Computed values

With r²SCAN, we obtain for Ag1 Cu2 La2 (space group P4/mbm) a density of 7.30 g/cm³, an energy above competing phases of 40 meV/atom, a cohesive energy of 3.89 eV/atom and a states at Fermi level of 0.73 per eV per atom.
Calculations on Fe6 Ge1 Mn1 (space group P-6m2) with r²SCAN yield a density of 7.91 g/cm³, an energy above competing phases of 127 meV/atom, a cohesive energy of 4.33 eV/atom and a states at Fermi level of 0.52 per eV per atom.
Calculations on Al2 Ir1 O6 (space group P42/mnm) with r²SCAN yield a density of 6.67 g/cm³, an energy above competing phases of 41 meV/atom, a cohesive energy of 5.60 eV/atom and a states at Fermi level of 0.12 per eV per atom.
With r²SCAN, we obtain for Ti7Rh (space group Im-3m) a density of 5.52 g/cm³, an energy above competing phases of 68 meV/atom, a cohesive energy of 4.96 eV/atom and a states at Fermi level of 0.91 per eV per atom.
Calculations on stannite-type Cu2MgSnS4 with r2SCAN+rVV10 yield a density of 4.06 g/cm³, an energy above competing phases of 29 meV/atom and a cohesive energy of 3.96 eV/atom.
With r²SCAN, we obtain for Zn2GeO4 (space group Pnma) a density of 4.84 g/cm³, an energy above competing phases of 35 meV/atom and a cohesive energy of 4.32 eV/atom. Experiment gives Zn2GeO4 (hexagonal, R-3) a density of 4.82 g/cm³.
With r²SCAN, we obtain for Te4 Zr5 (space group I4/m) a density of 7.01 g/cm³, an energy above competing phases of -20 meV/atom, a cohesive energy of 5.12 eV/atom and a states at Fermi level of 0.63 per eV per atom.
With r2SCAN+rVV10, we obtain for Cu1 Nb1 O3 (space group C2/m) a density of 5.12 g/cm³, an energy above competing phases of 54 meV/atom and a cohesive energy of 6.05 eV/atom.
Calculations on cubic CdMn7O12 with r²SCAN yield a density of 5.75 g/cm³, an energy above competing phases of 22 meV/atom, a cohesive energy of 4.87 eV/atom and a states at Fermi level of 0.13 per eV per atom.
Calculations on Mg3Ag2 (space group I4/mmm) with r2SCAN+rVV10 yield a density of 5.15 g/cm³, an energy above competing phases of 6 meV/atom, a cohesive energy of 2.52 eV/atom and a states at Fermi level of 0.26 per eV per atom.
Calculations on Ge2 La6 Sb1 Te3 (space group C2/m) with r2SCAN+rVV10 yield a density of 6.19 g/cm³, an energy above competing phases of -1 meV/atom, a cohesive energy of 5.24 eV/atom and a states at Fermi level of 0.23 per eV per atom.
Calculations on Cu8Sn3VSe4S8 (space group Cm) with r²SCAN yield a density of 5.02 g/cm³, an energy above competing phases of 67 meV/atom, a cohesive energy of 3.74 eV/atom and a states at Fermi level of 0.18 per eV per atom.
Calculations on Zn3Mo2O9 (space group P21/m) with r2SCAN+rVV10 yield a density of 4.42 g/cm³, an energy above competing phases of 44 meV/atom and a cohesive energy of 4.98 eV/atom.
Calculations on TaGa2 (space group Cmmm) with r²SCAN yield a density of 11.11 g/cm³, an energy above competing phases of 89 meV/atom, a cohesive energy of 4.71 eV/atom and a states at Fermi level of 0.32 per eV per atom.
Calculations on α-LaB3O6 with r²SCAN yield a density of 4.20 g/cm³, an energy above competing phases of 7 meV/atom and a cohesive energy of 6.93 eV/atom. When it is measured, the density is 4.18 g/cm³ (monoclinic, single crystal).
With r²SCAN, we obtain for Al1 O56 Y15 Zr16 (space group R-3m) a density of 5.37 g/cm³, an energy above competing phases of 97 meV/atom and a cohesive energy of 7.29 eV/atom.
Calculations on Ge16 S48 Si15 Ti1 (space group P1) with r2SCAN+D4 yield a density of 2.80 g/cm³ and an energy above competing phases of 35 meV/atom.
Calculations on Mg1 N2 Zr1 (space group I41/amd) with LDA yield a density of 5.41 g/cm³ and an energy above competing phases of -81 meV/atom.
With r2SCAN+D4, we obtain for Mo2 Se3 Te1 (space group Cmce) a density of 6.85 g/cm³.
Calculations on Ag2 Be1 S4 Si1 (space group I-42m) with r²SCAN yield a density of 4.14 g/cm³ and a cohesive energy of 3.86 eV/atom.
Calculations on Ag8 Sn3 (space group P21/m) with r²SCAN yield a density of 9.64 g/cm³, an energy above competing phases of 32 meV/atom, a cohesive energy of 2.94 eV/atom and a states at Fermi level of 0.25 per eV per atom.
With r2SCAN+rVV10, we obtain for O6 Si1 Sr1 Te1 (space group P312) a density of 4.93 g/cm³, an energy above competing phases of -6 meV/atom and a cohesive energy of 5.28 eV/atom.
With r²SCAN, we obtain for Au4 Mg1 Pd1 (space group C2/m) a density of 15.06 g/cm³, an energy above competing phases of 28 meV/atom, a cohesive energy of 3.56 eV/atom and a states at Fermi level of 0.28 per eV per atom.
Calculations on PtS2 (space group P-3m1) with vdW-DF-cx yield a density of 8.17 g/cm³ and an energy above competing phases of -105 meV/atom. When it is measured, the density is 7.66 g/cm³ (298 K).
With r²SCAN, we obtain for VFe3Al2 (space group P-3m1) a density of 6.22 g/cm³, an energy above competing phases of 59 meV/atom, a cohesive energy of 4.51 eV/atom and a states at Fermi level of 0.62 per eV per atom.
With r2SCAN0, we obtain for Ca23 Ge1 Hf4 O32 (space group Cm) a density of 4.27 g/cm³ and an energy above competing phases of 52 meV/atom.
Calculations on Ru2P (space group Pnma) with r²SCAN yield a density of 9.82 g/cm³, an energy above competing phases of 20 meV/atom, a cohesive energy of 5.76 eV/atom and a states at Fermi level of 0.68 per eV per atom. Experimentally, Ru2P (Pnma) has a density of 9.855 g/cm³ (x-ray).
Calculations on Ge1 Sb1 Zr1 (space group P4/nmm) with GGA-PBEsol yield a density of 7.69 g/cm³, an energy above competing phases of 2 meV/atom and a states at Fermi level of 0.33 per eV per atom.
With r²SCAN, we obtain for EuCuH3 (space group Pm-3m) a density of 7.29 g/cm³, an energy above competing phases of 41 meV/atom, a cohesive energy of 3.02 eV/atom and a states at Fermi level of 0.04 per eV per atom.
With r²SCAN, we obtain for TaMo5 (space group C2/m) a density of 11.45 g/cm³, an energy above competing phases of 2 meV/atom, a cohesive energy of 6.11 eV/atom and a states at Fermi level of 0.48 per eV per atom.
Calculations on Ca1 Ir1 Ni1 Si2 (space group I-4m2) with r²SCAN yield a density of 7.26 g/cm³, an energy above competing phases of 22 meV/atom, a cohesive energy of 5.45 eV/atom and a states at Fermi level of 0.58 per eV per atom.
With r²SCAN, we obtain for Zr2BN (space group Cmcm) a density of 6.68 g/cm³, an energy above competing phases of 45 meV/atom, a cohesive energy of 6.96 eV/atom and a states at Fermi level of 0.30 per eV per atom.